When IrRuSi in Pnma, #62 is calculated with DFT (r2SCAN), the net magnetization is 0.0 μ_B/atom.